Simulation summary

According to the study of a defect in HSE06 (with r2SCAN's lattice and size correction), Au on In's site in InAlP2 [P-4m2] has a defect's donor level by HSE06, below the conduction-band bottom of 2.01 eV, a defect's acceptor level by HSE06, above the valence-band top of 0.65 eV and a defect's deepest level by HSE06, from the nearer band edge of 1.01 eV. According to r2SCAN meta-GGA, TlLaTe4 [P4/nbm] has a shear modulus of 16 GPa and a Young's modulus of 41 GPa.